Computed values

| compound | case | method | remark | forward reaction barrier from the adsorbed state [eV] | TS energy vs. separated reactants [eV] | E$_b$,rev referenced to the adsorbed products [eV] | overall energy barrier including desorption (largest rise from any state to a later one) [eV] |
|---|---|---|---|---|---|---|---|
| SiO$_2$(101) surface (α-cristobalite) bearing 4.9 OH/nm² as single silanols | reaction O-VO(OiPr)2* + H → O-VO(OiPr)* + iPrOH (ligand's removal by a hydrogen atom; following O-H* + VO(OiPr)3 → O-VO(OiPr)2* + iPrOH; the grafted V is bonded to one O of the surface), 1.63 nm² slab cell | rev-vdW-DF2//r²SCAN+rVV10 | not checked against measurements | 0.10 | 0.04 | 1.85 | 1.04 |